DFT results

fcc-Ir(111)/H/fcc-Ir(111) with an interfacial H areal density of 12.1 nm⁻², layers listed bottom to top, parallel close-packed rows, the two electrodes aligned by RPBE (remark: the same calculation in r2SCAN missed its lab check; an idealized interface) => W_sep (weakest cleavage plane) 2.83 J/m^2